{"compound": "BaSrHfS4", "space_group": "#65", "method": "HISS", "computed band gap [eV]": 1.91}
{"compound": "Mg2Cd5Te7", "space_group": "#160", "system": "under biaxial strain of +2.25% in the (0001) plane, other dimensions fixed", "method": "HSE06", "computed band gap [eV]": 1.66}
{"compound": "ScPt3Ge", "space_group": "#99", "method": "PBEsol+U", "computed band gap [eV]": 0.00}
{"compound": "In7Te", "space_group": "#225", "system": "+0.8% strain applied along the [111] axis", "method": "HSE12s+SOC", "computed band gap [eV]": 0.00}